formula; space group; case; method; result
HgInAlTe4; I-4; temperature: 600, bands: hse06, carriers: holes, doping: 19; AMSET without the carriers' screening of phonons (r2SCAN's bands fitted to HSE06's, with spin-orbit coupling); "Seebeck coefficient with 10¹⁹ holes per cm³ at 600 K by AMSET 250 μV/K; peak power factor with holes at 600 K by AMSET 6.5 μW/(cm K²); peak power factor with holes at 600 K by AMSET along the best axis 7.7 μW/(cm K²); ratio of the best axis's peak power factor with holes at 600 K by AMSET to the worst axis's at that doping 1.2; peak figure of merit with holes at 600 K for an assumed lattice 0.21"
Ag2GeTe2Se; Cmc21; temperature: 600, bands: hse06, carriers: holes, doping: 19; AMSET without the carriers' screening of phonons (r2SCAN's bands fitted to HSE06's, with spin-orbit coupling); Seebeck coefficient with 10¹⁹ holes per cm³ at 600 K by AMSET 470 μV/K
Au4WO5; I4; temperature: 600, bands: hse06, carriers: holes, doping: 19; AMSET without the carriers' screening of phonons (r2SCAN's bands fitted to HSE06's, with spin-orbit coupling); "Seebeck coefficient with 10¹⁹ holes per cm³ at 600 K by AMSET 415 μV/K; peak power factor with holes at 600 K by AMSET 5.4 μW/(cm K²); peak power factor with holes at 600 K by AMSET along the best axis 7.0 μW/(cm K²); ratio of the best axis's peak power factor with holes at 600 K by AMSET to the worst axis's at that doping 1.6; peak figure of merit with holes at 600 K for an assumed lattice 0.28"
RaTe3; P-421m; temperature: 600, bands: hse06, carriers: holes, doping: 19; AMSET without the carriers' screening of phonons (r2SCAN's bands fitted to HSE06's, with spin-orbit coupling); "Seebeck coefficient with 10¹⁹ holes per cm³ at 600 K by AMSET 544 μV/K; peak power factor with holes at 600 K by AMSET 10.2 μW/(cm K²); peak power factor with holes at 600 K by AMSET along the best axis 12.9 μW/(cm K²); ratio of the best axis's peak power factor with holes at 600 K by AMSET to the worst axis's at that doping 2.7; peak figure of merit with holes at 600 K for an assumed lattice 0.46"
Tl3GeTe3; R-3; temperature: 600, bands: hse06, carriers: holes, doping: 19; AMSET without the carriers' screening of phonons (r2SCAN's bands fitted to HSE06's, with spin-orbit coupling); "Seebeck coefficient with 10¹⁹ holes per cm³ at 600 K by AMSET 448 μV/K; peak power factor with holes at 600 K by AMSET 10.4 μW/(cm K²); peak power factor with holes at 600 K by AMSET along the best axis 10.6 μW/(cm K²); ratio of the best axis's peak power factor with holes at 600 K by AMSET to the worst axis's at that doping 1.1; peak figure of merit with holes at 600 K for an assumed lattice 0.48"
Sr2ZnAs2; Ibam; temperature: 600, bands: hse06, carriers: holes, doping: 19; AMSET without the carriers' screening of phonons (r2SCAN's bands fitted to HSE06's, with spin-orbit coupling); "Seebeck coefficient with 10¹⁹ holes per cm³ at 600 K by AMSET 361 μV/K; peak power factor with holes at 600 K by AMSET 6.4 μW/(cm K²); peak power factor with holes at 600 K by AMSET along the best axis 9.3 μW/(cm K²); ratio of the best axis's peak power factor with holes at 600 K by AMSET to the worst axis's at that doping 3.3; peak figure of merit with holes at 600 K for an assumed lattice 0.30"
SbSiTe3; R-3; temperature: 600, bands: hse06, carriers: holes, doping: 19; AMSET without the carriers' screening of phonons (r2SCAN's bands fitted to HSE06's, with spin-orbit coupling); "Seebeck coefficient with 10¹⁹ holes per cm³ at 600 K by AMSET 444 μV/K; peak power factor with holes at 600 K by AMSET 18.0 μW/(cm K²); peak power factor with holes at 600 K by AMSET along the best axis 22.0 μW/(cm K²); ratio of the best axis's peak power factor with holes at 600 K by AMSET to the worst axis's at that doping 2.6; peak figure of merit with holes at 600 K for an assumed lattice 0.72"
CsSnSb; P63mc; temperature: 600, bands: hse06, carriers: holes, doping: 19; AMSET without the carriers' screening of phonons (r2SCAN's bands fitted to HSE06's, with spin-orbit coupling); Seebeck coefficient with 10¹⁹ holes per cm³ at 600 K by AMSET 238 μV/K
Na2ZnPbSn4; Cc; -; AMSET without the carriers' screening of phonons (r2SCAN's bands fitted to HSE06's, with spin-orbit coupling); "Seebeck coefficient with 10¹⁹ holes per cm³ at 600 K by AMSET 289 μV/K; rate at which polar phonons scatter holes in the pure crystal at 600 K 20.3 per ps"
GeSbTe3; R-3; temperature: 600, bands: hse06, carriers: holes, doping: 19; AMSET without the carriers' screening of phonons (r2SCAN's bands fitted to HSE06's, with spin-orbit coupling); "Seebeck coefficient with 10¹⁹ holes per cm³ at 600 K by AMSET 440 μV/K; peak power factor with holes at 600 K by AMSET 23.0 μW/(cm K²); peak power factor with holes at 600 K by AMSET along the best axis 26.3 μW/(cm K²); ratio of the best axis's peak power factor with holes at 600 K by AMSET to the worst axis's at that doping 1.6; peak figure of merit with holes at 600 K for an assumed lattice 0.89"
Y4Rh3PtSbTe3; R3m; temperature: 600, bands: hse06, carriers: holes, doping: 19; AMSET without the carriers' screening of phonons (r2SCAN's bands fitted to HSE06's, with spin-orbit coupling); "Seebeck coefficient with 10¹⁹ holes per cm³ at 600 K by AMSET 278 μV/K; peak power factor with holes at 600 K by AMSET 37.5 μW/(cm K²); peak power factor with holes at 600 K by AMSET along the best axis 39.7 μW/(cm K²); ratio of the best axis's peak power factor with holes at 600 K by AMSET to the worst axis's at that doping 1.2; peak figure of merit with holes at 600 K for an assumed lattice 1.11"
LuSc5Au6Sb8; I-4; temperature: 600, bands: hse06, carriers: holes, doping: 19; AMSET without the carriers' screening of phonons (r2SCAN's bands fitted to HSE06's, with spin-orbit coupling); "Seebeck coefficient with 10¹⁹ holes per cm³ at 600 K by AMSET 562 μV/K; peak power factor with holes at 600 K by AMSET 63.1 μW/(cm K²); peak power factor with holes at 600 K by AMSET along the best axis 64.1 μW/(cm K²); ratio of the best axis's peak power factor with holes at 600 K by AMSET to the worst axis's at that doping 1.1; peak figure of merit with holes at 600 K for an assumed lattice 2.06"
AgZnAuSiTe4; I-4; temperature: 600, bands: hse06, carriers: holes, doping: 19; AMSET without the carriers' screening of phonons (r2SCAN's bands fitted to HSE06's, with spin-orbit coupling); "Seebeck coefficient with 10¹⁹ holes per cm³ at 600 K by AMSET 334 μV/K; peak power factor with holes at 600 K by AMSET 16.6 μW/(cm K²); peak power factor with holes at 600 K by AMSET along the best axis 16.9 μW/(cm K²); ratio of the best axis's peak power factor with holes at 600 K by AMSET to the worst axis's at that doping 1.0; peak figure of merit with holes at 600 K for an assumed lattice 0.58"
NaYSnTe3; C2/m; temperature: 600, bands: hse06, carriers: holes, doping: 19; AMSET without the carriers' screening of phonons (r2SCAN's bands fitted to HSE06's, with spin-orbit coupling); Seebeck coefficient with 10¹⁹ holes per cm³ at 600 K by AMSET 212 μV/K
RuP4; P21/c; temperature: 600, bands: hse06, carriers: holes, doping: 19; AMSET without the carriers' screening of phonons (r2SCAN's bands fitted to HSE06's, with spin-orbit coupling); "Seebeck coefficient with 10¹⁹ holes per cm³ at 600 K by AMSET 315 μV/K; peak power factor with holes at 600 K by AMSET 23.9 μW/(cm K²); peak power factor with holes at 600 K by AMSET along the best axis 46.6 μW/(cm K²); ratio of the best axis's peak power factor with holes at 600 K by AMSET to the worst axis's at that doping 4.5; peak figure of merit with holes at 600 K for an assumed lattice 0.73"
Hg2As3P; P212121; temperature: 600, bands: hse06, carriers: holes, doping: 19; AMSET without the carriers' screening of phonons (r2SCAN's bands fitted to HSE06's, with spin-orbit coupling); "Seebeck coefficient with 10¹⁹ holes per cm³ at 600 K by AMSET 377 μV/K; peak power factor with holes at 600 K by AMSET 12.8 μW/(cm K²); peak power factor with holes at 600 K by AMSET along the best axis 18.6 μW/(cm K²); ratio of the best axis's peak power factor with holes at 600 K by AMSET to the worst axis's at that doping 2.0; peak figure of merit with holes at 600 K for an assumed lattice 0.64"
Mo3Sb5Te2; I4/mmm; temperature: 600, bands: hse06, carriers: holes, doping: 19; AMSET without the carriers' screening of phonons (r2SCAN's bands fitted to HSE06's, with spin-orbit coupling); "Seebeck coefficient with 10¹⁹ holes per cm³ at 600 K by AMSET 406 μV/K; peak power factor with holes at 600 K by AMSET 31.4 μW/(cm K²); peak power factor with holes at 600 K by AMSET along the best axis 44.9 μW/(cm K²); ratio of the best axis's peak power factor with holes at 600 K by AMSET to the worst axis's at that doping 1.8; peak figure of merit with holes at 600 K for an assumed lattice 0.82"